Simulation summary

| crystal | symmetry | case | functional | remark | result |
|---|---|---|---|---|---|
| monoclinic ordered AlAs0.875Sb0.125 | Pm, No. 6 | -1.2% uniaxial strain along [010] | r2SCAN | - | longest distance from Sb to its first shell of neighbours 2.636 Å; mean transverse strain 0.282 % |
| orthorhombic Pd2InSb | Pmma, No. 51 | - | PBE | - | longest distance from Sb to its first shell of neighbours 2.785 Å |
| monoclinic ordered Sb2S1.5Te1.5 | C2/m, No. 12 | at 3 GPa | PBE+D3(BJ) | - | longest distance from Sb to its first shell of neighbours 3.020 Å; change in volume -6.471 % |
| marcasite-type osmium diantimonide | - | +1% uniaxial strain along [100] | r2SCAN | - | longest distance from Sb to its first shell of neighbours 3.231 Å; mean transverse strain -0.305 % |
| InGa3N3Sb | Pmm2 | - | PBE | - | longest distance from Sb to its first shell of neighbours 3.263 Å |
| monoclinic In2Ga2PSbAs2 | C2, No. 5 | at 4 GPa | PBE | - | longest distance from Sb to its first shell of neighbours 2.767 Å; change in volume -6.388 % |
| monoclinic BiSbSeTe2 | C2/m, No. 12 | +0.8% biaxial strain in the (100) plane | r²SCAN+D3(BJ) | - | longest distance from Sb to its first shell of neighbours 3.073 Å; strain normal to the (100) plane -0.925 % |
| orthorhombic Ga4P2AsSb | Amm2, No. 38 | -1.5% uniaxial strain along [100] | r2SCAN | - | longest distance from Sb to its first shell of neighbours 2.572 Å; mean transverse strain 0.320 % |
| BiSb3Te6 | Cm | +2% biaxial strain in the (001) plane | PBE+D3(BJ) | - | longest distance from Sb to its first shell of neighbours 3.310 Å; strain normal to the (001) plane -2.587 % |
| orthorhombic ordered GaAs0.2Sb0.8 | Imm2, No. 44 | +1.5% uniaxial strain along [100] | PBE | - | longest distance from Sb to its first shell of neighbours 2.697 Å; mean transverse strain -0.370 % |
| monoclinic ordered Sb2Se0.5Te2.5 | Cm, No. 8 | at 4 GPa | r²SCAN+D3(BJ) | - | longest distance from Sb to its first shell of neighbours 3.186 Å; change in volume -11.91 % |
| orthorhombic ordered GaAs0.5Sb0.5 | Pmm2, No. 25 | +2% biaxial strain in the (001) plane | PBE | - | longest distance from Sb to its first shell of neighbours 2.719 Å; strain normal to the (001) plane -1.806 % |
| ordered Sb2S1.5Se1.5 | - | two-dimensional crystal, -1% biaxial strain in its plane | PBE | doubtful | longest distance from Sb to its first shell of neighbours 3.243 Å |
| monoclinic Ge2BiSb3Te8 | Cm, No. 8 | -1.5% uniaxial strain along [010] | PBEsol | - | longest distance from Sb to its first shell of neighbours 3.259 Å; mean transverse strain 0.550 % |
| Ga5As3Sb2 | Cm | -1.2% biaxial strain in the (001) plane | PBEsol | - | longest distance from Sb to its first shell of neighbours 2.629 Å; strain normal to the (001) plane 0.872 % |
| CrSb2 | Fdd2 | +1.5% biaxial strain in the (010) plane | PBE | - | longest distance from Sb to its first shell of neighbours 2.918 Å; strain normal to the (010) plane -0.729 % |